The reaction Mg-O-H* + ZnEt2 → Mg-O-ZnEt* + C2H6 (next cycle's ligand exchange; following O-H* + MgCp2 → O-Mg(C5H5)* + CpH and then O-Mg(C5H5)* + H2O → O-Mg(OH)* + CpH; the grafted Mg is bonded to two O and one OH of the surface) on α-cristobalite SiO$_{2}$(101) at a hydroxyl coverage of 4.9 nm⁻² (one OH per silanol Si) (1.63 nm² cell) was studied in r²SCAN+rVV10 (remark: other bonds change too; the starting surface has a lower form; charges from the smooth valence density), where its transition-state Bader charge of the reacting oxygen atom equals -1.33 e, its transition-state Bader charge of the reacting hydrogen atom equals 0.49 e, its transition-state Bader charge of the reacting zinc atom equals 0.93 e and its transition-state Bader charge of the reacting carbon atom equals -0.38 e.